According to r²SCAN, an O atom (bonded to 3 In; 2.82 Å from the defect) at an O vacancy holding one H (charge -1; as H on metal; the missing O was bonded to 4 In; nearest metals In at 1.9 Å, In at 2.1 Å, In at 2.4 Å, In at 2.9 Å and Ga at 3.5 Å) in amorphous In-Ga-Zn oxide (In:Ga:Zn = 3:2:1) (remark: such values missed their lab check; a learned potential made the glass; it may ionize in a larger cell; metals trap two of the electrons, and in HSE06 such forms are almost never as stable as charge +1) has a quadrupole coupling C_Q of ¹⁷O of 4.24 MHz and a field-gradient asymmetry η of 0.42.
At the r2SCAN+rVV10 level, the etch step (*Ge)2(*GeBr)GeBr + NH3(g) → (*Ge)2(*GeBr)Ge(NH2) + HBr(g) (NH3 replacing Br) on Ge(100)-(2×1), with one Br on each dimer atom (1.28 nm² cell) shows a zero-point correction to the adsorption energy before reaction of 0.12 eV and a zero-point correction to the reaction energy (from the separated reactants to the separated products) of -0.09 eV.
At the r2SCAN+rVV10 level, the band of the bend of OH bonded to Al (mixed with the Al-O stretch of O bonded to two Al and Hf; one mode per cell) at the reacting site after the step O-H* + HfCl4 → O-HfCl3* + HCl on amorphous Al2O3 with 7.2 OH per nm² (1.1 nm² cell) (remark: such values missed their lab check in r2SCAN+rVV10; one small patch, and a learned potential made the glass; other bonds also changed, which the equation doesn't show; the product may have lower forms) shows a harmonic wavenumber of 721 cm-1.
According to optB88-vdW//rev-vdW-DF2, SiH<sub>3</sub>SiHSiH<sub>3</sub> on Si-terminated NbSi<sub>2</sub>(10-12) with 6.5 Br atoms per nm² preadsorbed (supercell area of 1.53 nm²) (remark: the same calculation in rev-vdW-DF2 missed its lab check on clean surfaces; the surface itself rearranges; the layer rearranges into a higher form than its reference, and a lower one may exist; an adsorbed state may be short-lived) has a formation energy (against SiH4(g) and H2(g)) of 0.04 eV and a change in adsorption energy from the clean surface (positive if weaker) of 1.30 eV.
At the DD-PBE0 level, N on O's site in amorphous Ga-Zn oxide (Ga:Zn = 1:1) (mean over sites) (remark: a learned potential made the glass; not checked against measurements, and a related check on crystals missed; a single hole may be bound too weakly) shows an effective correlation energy U of 0.44 eV.
At the r2SCAN on HSE06 geometries level, Sc incorporated on the Hf sublattice paired with Y incorporated on the Zr sublattice in HfZrO<sub>4</sub> in Pc (polar orthorhombic phase, Hf and Zr in alternate (001) planes, charge -1, spin 1/2, about C1 symmetry, nucleus: O with 2 Hf at 2.04 to 2.24 Å and 1 Zr at 2.18 Å, 2.45 Å from the atom with the most spin) (remark: this charge is never the stable one; in a test radical the isotropic part was over 25% off the all-electron value) shows an isotropic ¹⁷O hyperfine coupling a of -34.6 MHz and an axial ¹⁷O hyperfine coupling b (A∥ = a + 2b) of -30.2 MHz.
At the PW6B95-D3(BJ)//ωB97X-D3(BJ) level, the reactant complex for gas-phase abstraction from Al(CH<sub>3</sub>)<sub>3</sub> by atomic fluorine to give Al(CH<sub>2</sub>)(CH<sub>3</sub>)<sub>2</sub> and HF (doublet spin state) (remark: not checked against measurements) shows an enthalpy at 298 K relative to the separated reactants of -351.8 kJ/mol.
According to HSE06, Lu incorporated on the Hf sublattice paired with an O vacancy defect in baddeleyite-type HfO<sub>2</sub> (O site with 3 Hf ligands, mean bond length 2.08 Å, net spin moment 1 μB when the charge is 0 and 0 μB when it is -1) has a mass-weighted displacement ΔQ between the charge states (0/-1) of 3.02 amu^½ Å and a largest displacement of an atom between the charge states (0/-1) of 0.13 Å.
According to r²SCAN, a Ga atom (bonded to 4 O; 3.31 Å from the defect) at interstitial H (charge -1; as H on metal; nearest metals Ga at 1.8 Å, In at 2.1 Å, In at 2.3 Å, In at 3.0 Å and Ga at 3.3 Å) in a-InGaO (In:Ga = 1:1) (remark: such values missed their lab check; a learned potential made the glass; usually not the lowest form at this charge) has a quadrupole coupling C_Q of ⁷¹Ga of 18.0 MHz and a field-gradient asymmetry η of 0.75.
At the PBEsol on r2SCAN+rVV10 geometries level, the 6-cation-layer free-standing (0001) slab of hexagonal wurtzite AlN (P63mc) (2×2 slab, positive and negative faces covered with OH⁻ and H⁺, respectively, at 1 per 33 Å² each) (remark: not checked against measurements; unsure, as the film's gap is nearly or fully closed in r2SCAN+rVV10; includes the effect of the field from its faces' net charge; the bare film is only metastable; it may have no barrier to the lower form; only metastable) shows an energy change from the bare film (per pair of charges put on the faces, taking up H2O, negative if favorable) of -5.768 eV.
According to harmonic transition-state theory on r2SCAN+rVV10//rev-vdW-DF2, the reaction Ru(CH3)Cp(CO)2* → Ru(CH3)(CO)2* + (Cp)* on Ru(0001) precovered with 10.1 O per nm² (supercell area of 1.59 nm²) (remark: the same calculation in rev-vdW-DF2 missed its lab check on clean surfaces' barriers; DFT didn't follow the whole path; may be too fast, as any rise to the separated fragments isn't counted) has a log10 of the forward rate constant in s⁻¹ (200 °C) of -11.7, a log10 of the forward rate constant in s⁻¹ (300 °C) of -7.1, a log10 of the forward rate constant in s⁻¹ (400 °C) of -3.8 and a log10 of the reaction probability per collision from the gas (300 °C, if the layer doesn't block it) of -11.6.
At the r²SCAN level, a Zn atom (bonded to 4 O; 3.59 Å from the defect) at an O vacancy with one H 3.6 Å away (charge -1; as H on metal; the missing O was bonded to 1 Ga and 3 Zn; the metals nearest to the vacant site are Zn at 1.2 Å, Ga at 1.6 Å, Zn at 2.4 Å, Ga at 3.0 Å and Ga at 3.5 Å) in a-InGaZnO (In:Ga:Zn = 1:3:2) (remark: such values missed their lab check; a learned potential made the glass; metals trap two of the electrons, and in HSE06 such forms are almost never as stable as charge +1) shows a quadrupole coupling C_Q of ⁶⁷Zn of 14.8 MHz and a field-gradient asymmetry η of 0.64.
At the HSE06-D3//r2SCAN+rVV10 level, Cl<sub>2</sub>/Si<sub>0.5</sub>Ge<sub>0.5</sub>(100) with OH bonded to the dimer Si and H bonded to the dimer Ge, alternating from side to side along the row (coverage 0.82 per nm², reacted: split into Cl (on Ge) and Cl (on Si), 1 Cl-Cl bond opened) (remark: not checked against measurements; one random arrangement of the alloy; other products may be lower) shows a reactive adsorption energy from the gas (negative if exothermic) of -3.74 eV.
At the r2SCAN+rVV10 level, zinc blende GaN with Zn on 4.17% of the cation sites and Ge on 4.17% of the cation sites (stress-free, one quasi-random Ga44Zn2Ge2N48 cell) (remark: not checked against measurements) shows an energy relative to the wurtzite phase of 19.2 meV per formula unit.
According to HSE06 ΔSCF on r2SCAN+rVV10 geometries, an F atom (bonded to Si of the surface; one of 2 alike) of reacted WF6 (split into F4W (on N) and 2 × F (on Si)) on bare β-Si3N4(10-10) (coverage 0.76 per nm²) (remark: not checked against measurements; other products may be lower) has a core-level F 1s binding-energy shift (relative to F bonded to W in gaseous WF6) of -1.42 eV.
At the rev-vdW-DF2//r2SCAN+rVV10 level, the reaction ZrI* + 3 F* → ZrF3I(g) at the added Zr atom (originally bonded to 6 F) on β-ZrF<sub>4</sub>(100) bearing one additional ZrF<sub>4</sub> unit (1.54 nm² supercell) (remark: not checked against measurements) shows a desorption energy of the etch product of 1.33 eV.